Simulation summary

We ran MACE-MPA-0 (machine-learned potential) on Hf2ZrO [Cc, monoclinic] and found that its E_f is -1.44 eV/atom.
When Ti2CrIr2NiIn2 [P-4m2, tetragonal] is calculated with DFT-PBEsol, the crystallographic density Dx is 11.39 g/cm^3, the average nearest-neighbor distance ⟨dNN⟩ is 2.674 Å, the lattice parameter a is 4.396 Å, the cell length c is 6.189 Å and the average of the 8 shortest interatomic distances from the In site is 2.688 Å.
We ran DFT-r2SCAN on VRhAuZn [I-4m2, tetragonal] (cell parameters taken from TaRhAuZn) and found that its density of electronic states g(E) within roughly 0.2 eV on either side of the Fermi level is 0.688 states/eV per atom, its average vF is 3.371 10⁵ m/s, its spin polarisation in the vicinity of the Fermi level is 47.53 % and its largest local spin magnetic moment μ_spin is 2.074 μ_B.
When Ca2CoAu3 [C2/m] is calculated with PBEsol+DMFT, the highest long-lived on-site d-electron moment in the paramagnetic (PM) phase is 0.739 μ_B, the maximum instantaneous local moment of a d shell is 1.484 μ_B and the effective mass enhancement is 1.716.